interstitial H atom close to the interface between SiO₂ and 4H-SiC(112̄0), 1.8 Å deep in the amorphous SiO₂ measured from interface #1, number of O bonds 1 for charge +1 e and 1 for charge -1 e / HSE06 hybrid DFT (remark: one site in one model; a metastable level; the H stays a proton, with its electrons on the stack's own atoms; this method missed its lab check) / transition level above valence band of 4H-SiC (0/-1) 1.47 eV / transition level below conduction band of 4H-SiC (0/-1) 1.66 eV / transition level above valence band of amorphous SiO2 (0/-1) 3.84 eV / transition level below conduction band of amorphous SiO2 (0/-1) 3.63 eV